Simulation summary

1. SiO2 on 4H-SiC(0001) and (000-1), Si atom (bonded to 4 C at 1.80 to 1.87 Å; bonded to the added C; 3.5 Å into the 4H-SiC from the interface at the C face (000-1) of 4H-SiC) at interstitial C (charge +1; spin moment 1 μB; 5.3 Å into the 4H-SiC from the interface at the C face (000-1) of 4H-SiC) in a stack: PBEsol ΔSCF on HSE06 geometries (remark: atoms' shifts narrowly missed their lab check; one small model of the interface; the frozen core made Si's shifts 12% too large in test molecules) initial-state part of the Si 2p shift (relative to the same atom without the defect) 0.31 eV, final-state (screening) part of the Si 2p shift (relative to the same atom without the defect) -0.05 eV
2. Ge–Ge bond rupture on H₂O attack in aqueous medium (germanium represented by the cluster GeH(GeH3)2–GeH3), 3 further explicit waters, in pure water, an alternative to the lowest path found, direct path with no adduct: ωB97M-V/SMD//B3LYP-D4 (remark: this method missed its lab check; rough, as a constrained structure stands in for a saddle; ωB97M-V's barriers for Ge and SiGe are far above those from measured etch rates) Gibbs energy barrier at 25 °C (largest rise from the reactants or any minimum reached first) 178.3 kJ/mol
3. clean molybdenum (110) surface, ordered monolayer of the thiol C11H22S (R-SH → RS* + ½ H2, R = undec-10-enyl), 4.77 molecules per nm², 1 per cell: BEEF-vdW on rev-vdW-DF2 geometries (remark: this kind of calculation missed its lab check; such changes were mostly too negative) change in work function on coating -1.53 eV
4. bulk ScF3 (Pm-3m), etch reaction ScF3(s) + 3 CH3OH(g) → Sc(OCH3)3(g) + 3 HF(g): RPBE//r²SCAN+rVV10 (remark: only r2SCAN+rVV10 has a lab check's verdict) overall reaction energy per atom removed 4.20 eV
5. H-loss channel forming Si(OH)⁻ in DEA to gaseous SiH(OH): r²SCAN-D4//ωB97X-D3(BJ) (remark: not checked against measurements) thermochemical threshold energy at 0 K 2.42 eV
6. Ti(HBr)NBr2* formation from Ti(NH)Br3* on N/Ti-terminated TiN(100): harmonic transition-state theory on r²SCAN+rVV10//rev-vdW-DF2 (remark: the same calculation in rev-vdW-DF2 missed its lab check on barriers) log10 of the forward rate constant in s⁻¹ (200 °C) -14.6, log10 of the forward rate constant in s⁻¹ (300 °C) -9.5, log10 of the forward rate constant in s⁻¹ (400 °C) -6.0
7. gaseous OsF6, name: osmium hexafluoride: ωB97M-V//ωB97X-D3(BJ) Os 5d share of the extra electron's orbital in the relaxed anion 57 %, F 2p share of the extra electron's orbital in the relaxed anion 40 %, root-mean-square radius of the extra electron's orbital in the relaxed anion 1.4 Å
8. W substituting for Ir at the Σ5 (310)[001] symmetric tilt grain boundary in IrAl with the CsCl structure, one solute atom per 0.85 nm²: PBEsol (remark: not checked against measurements) Rice-Wang change in the work of separation per solute atom (negative if embrittling) (solute at its most stable site on either fracture surface) 0.53 eV
9. an isolated pair of neutral Be and Ge atoms, lowest electronic state found, relative to the separate atoms: scalar-relativistic ωB97M-V (remark: not checked against measurements) interaction energy (1.4 Å apart) 5.847 eV, interaction energy (1.5 Å apart) 3.355 eV, interaction energy (1.6 Å apart) 1.618 eV, interaction energy (1.8 Å apart) -0.305 eV, interaction energy (2 Å apart) -1.010 eV
10. Co(C2H5)Cl(a) → CoCl(a) + C2H5(a), CoAl(110), Al/Co termination: rev-vdW-DF2 Co-C distance in the transition state (breaking bond) 2.35 Å, magnitude of the transition state's imaginary frequency (rigid slab) 79 cm-1, net Bader charge on the adsorbate in the transition state -0.71 e, zero-point correction to the forward barrier -0.03 eV
11. the gas-phase ion-pair formation e⁻ + (SiCl3)2O → SiCl3OSiCl2⁺ (rearranged) + Cl⁻ + e⁻, parent molecule: hexachlorodisiloxane: B2GP-PLYP-D3(BJ)//ωB97X-D3(BJ) (remark: not checked against measurements) thermochemical threshold energy at 0 K 8.39 eV
12. (101) surface of α-cristobalite SiO2 with a single-silanol density of 4.9 nm⁻², etch step (*O)Si(CH3)3 + H2O(g) → *OH + Si(CH3)3(OH)(g) (H2O breaking the last Si-O back bond), 1.63 nm² cell: RPBE//r²SCAN+rVV10 (remark: not checked against measurements) adsorption energy before reaction (negative if bound) -0.13 eV, reaction energy (from the separated reactants to the separated products) 0.06 eV, reaction energy (from the separated reactants to the adsorbed products, before desorption) -0.30 eV, desorption energy of the gaseous product 0.36 eV
13. neutral Ga atom interacting with a neutral Tc atom in vacuum, lowest electronic state found, relative to the separate atoms: scalar-relativistic MP2 (remark: not checked against measurements) interaction energy (1.3 Å apart) 36.83 eV, interaction energy (1.4 Å apart) 23.25 eV, interaction energy (1.5 Å apart) 14.37 eV, interaction energy (1.6 Å apart) 8.246 eV, interaction energy (1.8 Å apart) 2.203 eV, interaction energy (2 Å apart) -0.084 eV
14. O_i defect in amorphous Ga-Zn oxide, cation ratio Ga:Zn = 1:5, at a site where it rests at charge 0 as a peroxide ion, with O bonded to Zn at 1.97 Å, Zn at 2.26 Å, Zn at 2.31 Å, Zn at 2.35 Å, and O bonded to Zn at 2.01 Å, Zn at 2.16 Å: HISS (remark: a learned potential made the glass; not checked against measurements, and a related check on crystals missed; one site in one model) transition level below conduction band (0/-2) 1.38 eV, transition level above valence band (0/-2) 2.03 eV
15. the gas-phase oxidative addition Ir(EtCp) + H2O → IrH(EtCp)(OH): ωB97X-D3(BJ) reaction entropy at 298 K and 1 bar -175.9 J/(mol K), zero-point contribution to the reaction enthalpy 9.2 kJ/mol
16. elementary step CH2CH* + * → CH2* + CH* on Ni(111): r²SCAN+rVV10//rev-vdW-DF2 (remark: the same calculation in rev-vdW-DF2 missed its lab check) activation barrier from the adsorbed reactant 0.87 eV
17. Ni2CaP2 (No. 139), r2SCAN structure: LAK + Boltzmann transport with a constant mean free path (remark: not checked against measurements) transverse orbital magnetoresistance Δρ/ρ (averaged over three axes, with field times mean free path at 100 T nm) 0.34 %, transverse orbital magnetoresistance Δρ/ρ (averaged over three axes, with field times mean free path at 1000 T nm) 16 %, longitudinal orbital magnetoresistance Δρ/ρ (averaged over three axes, with field times mean free path at 100 T nm) 0.17 %, longitudinal orbital magnetoresistance Δρ/ρ (averaged over three axes, with field times mean free path at 1000 T nm) 9.7 %
18. ZnO, Cd_Zn, neutral, 1e20 defects/cm³, averaged over directions: r²SCAN + T-matrix and Boltzmann transport (remark: this method missed its lab check) lattice thermal conductivity at 300 K (free paths limited by boundaries to 20 nm) 9.69 W/(m K), lattice thermal conductivity at 300 K (free paths limited by boundaries to 100 nm) 17.2 W/(m K), lattice thermal conductivity at 300 K (free paths limited by boundaries to 1000 nm) 25.5 W/(m K)
19. antipolar Pbca ZrO2 (001) slab in vacuum (6 cation layers), indexed on a 10.1 × 5.3 × 5.1 Å cell, bare: r²SCAN+rVV10 (remark: not checked against measurements) effective coordination number in cation layer 1 (counted from the surface, mean of both faces) 4.9, effective coordination number in cation layer 2 (counted from the surface, mean of both faces) 6.7, effective coordination number in cation layer 3 (counted from the surface, mean of both faces) 6.8
20. surface-hydroxylated (0001) α-Al2O3 (areal density of bridging OH = 15.3 nm⁻²), surface O atom (bonded to H and 2 Al, and to Hf of the adsorbate; donating 2 H bonds to O; level with the adsorbate-free surface's top heavy atom; O-Al 1.88 to 2.03 Å, O-adsorbate Hf 2.20 Å) beside the adsorbed product of the step O-HfCl3* + H2O → O-HfCl2(OH)* + HCl (earlier: HfCl4 binds at O-H and loses Cl as HCl), coverage 0.73 per nm²: r²SCAN+rVV10 (remark: the product may have lower forms) bond length O-H 0.98 Å, shortest hydrogen-bond length from H to its acceptor (donated to O) 2.03 Å
21. reaction Al(iPr-amd)(CH3)2* → Al(CH3)2* + iPr-amd* on Cu(111), iPr-amd: N,N'-diisopropylacetamidinate: rev-vdW-DF2 (remark: this method puts whole depositions too far uphill) reaction energy (each species adsorbed separately) 0.74 eV
22. P6_3mc GaN with a substitutional Se_N concentration of 9.2×10²⁰ cm⁻³ (2.08% of N sites), periodic array of neutral dopants, at the undoped r2SCAN lattice, no spin-orbit coupling: r2SCAN (remark: not checked against measurements) dopant scattering potential for electrons (rms matrix element times cell volume, between states 0.61 Å⁻¹ apart and 1.21 eV from the band edge) 50 eV Å³
23. bixbyite In2O3 (No. 206), vacant In lattice site, C2-symmetric In site, charge -3, no free-carrier scattering, 1e20 defects/cm³: PBEsol (partly with r²SCAN force constants) + T-matrix and Boltzmann transport (remark: the same calculation in r2SCAN missed its lab check on dopants that give free carriers; the defect's scattering is probably a little low; the change in the bonds probably reaches beyond the atoms calculated; a lower structure may have been missed; this charge state may not be the stable one) reduction of the lattice thermal conductivity at 300 K 25 %, added thermal resistivity at 300 K 26 m K/kW
24. OsTiSi (No. 46), r2SCAN structure, axes c < a < b: r²SCAN + spin-orbit coupling + Boltzmann transport with a constant relaxation time (remark: the same calculation in r2SCAN missed its lab check on Hall coefficients for a constant mean free path; a component's sign depends on the scattering that is assumed; so anisotropic that a polycrystal's value can lie far from the mean) ordinary weak-field Hall coefficient at 295 K (negative if electron-like) (field along a) -4.92 ×10⁻¹⁰ m³/C, ordinary weak-field Hall coefficient at 295 K (negative if electron-like) (field along b) 3.85 ×10⁻¹⁰ m³/C, ordinary weak-field Hall coefficient at 295 K (negative if electron-like) (field along c) -2.84 ×10⁻¹⁰ m³/C, ordinary weak-field Hall coefficient at 295 K (negative if electron-like) (averaged over directions) -1.30 ×10⁻¹⁰ m³/C
25. gaseous TaF3Cl, name: chlorotrifluorotantalum: ωB97X-D3(BJ) Ta-F distance (center to ligand) 1.869 Å, Ta-Cl distance 2.289 Å, smallest Cl-Ta-F angle 99 degrees, largest Cl-Ta-F angle 134 degrees, smallest F-Ta-F angle 97 degrees, largest F-Ta-F angle 138 degrees
26. F⁻ formation from gaseous MoSF4 by electron-induced ion-pair dissociation, leaving MoSF3⁺: r²SCAN-D4//ωB97X-D3(BJ) (remark: not checked against measurements) thermochemical threshold energy at 0 K 9.82 eV
27. amorphous InGaZnO4 of low density (4.75 g/cm³), In atom (bonded to 5 O; 3.69 Å from the defect) at an O vacancy (charge +2; the missing O was bonded to 1 In, 1 Ga and 1 Zn; nearest metals Ga at 2.1 Å, In at 2.5 Å, Zn at 2.5 Å, In at 3.3 Å and Ga at 3.4 Å): r2SCAN (remark: such values missed their lab check, which had only other elements; a learned potential made the glass; the sign means little, as η is near 1) quadrupole coupling C_Q of ¹¹⁵In -133 MHz, field-gradient asymmetry η 0.98
28. P6_3mc GaN with a substitutional Be_Ga concentration of 6.1×10²⁰ cm⁻³ (1.39% of Ga sites), periodic array of neutral dopants, at the undoped r2SCAN lattice, no spin-orbit coupling: LAK on r²SCAN geometries (remark: not checked against measurements) band velocity relative to the undoped band's (corrected for the array's band folding, at the Fermi surface) 0.98, spectral weight kept by the unfolded band (at the Fermi surface) 80 %, share of the band on Be (at the Fermi surface) 0.5 %, share of the band on the replaced atom before doping (at the Fermi surface) 0.3 %
29. isolated slab with 8 metal-atom layers built from bulk ferroelectric Pca21 Hf0.5Zr0.5O2 in the (011) orientation, polar axis c, Hf and Zr in alternate planes, with 3 × (O replaced by 2 F) on each face per 37 Å² cell: r²SCAN on r²SCAN+rVV10 geometries (remark: not checked against measurements; includes the effect of the field from its faces' net charge) excess energy per surface area (mean of both faces, relative to the crystal and free HF and H2O at 0 K) -0.848 J/m², energy relative to the bulk monoclinic (P21/c) phase and free HF and H2O at 0 K -193.5 meV per cation
30. CaMgSi2O6 glass, reaction Ca-O + H2O → Ca-OH + H-O of one molecule with one Ca-O bond, lowest found in a search over such bonds: r²SCAN+rVV10 (remark: this method missed its lab check on reaction energies; a learned potential made the glass; the search is unsure in glasses with a metal) reaction energy (from the free gas and the empty glass, negative if favourable) -1.24 eV
31. diamond cubic Si (Fd-3m), interstitial H next to interstitial H, charge 0, nearly D2d symmetry, atom: the other of the defect's two H, with 1 H as neighbours: r2SCAN single-atom (Einstein) wavenumber (stiffest axis, with all other atoms held) 2717 cm-1, single-atom (Einstein) wavenumber (middle axis, with all other atoms held) 587 cm-1, single-atom (Einstein) wavenumber (softest axis, with all other atoms held) 477 cm-1
32. the gas-phase ion-pair formation e⁻ + BHCl2 → BCl2⁺ + H⁻ + e⁻: PBE0-D3(BJ)//ωB97X-D3(BJ) (remark: not checked against measurements) thermochemical threshold energy at 0 K 11.13 eV